formula & symmetry & functional & ΔE$_f$ [eV atom⁻¹] \\
\hline
PtThLi & P4/nmm, #129 & r2SCAN & -0.91 \\